Calculated properties

[r²SCAN-D4/SMD//B3LYP-D4 with 12 explicit outer waters] addition of H3PO4 to [Hf(HPO4)(H2O)6]²⁺ to form [Hf(H2PO4)2(H2O)6]²⁺ in aqueous solution, ligand, in any protonation state: phosphate (remark: not checked against measurements, and ωB97M-V/SMD's mean absolute error on binding constants is 2.5 log units): log10 of the equilibrium constant at 25 °C = -1.1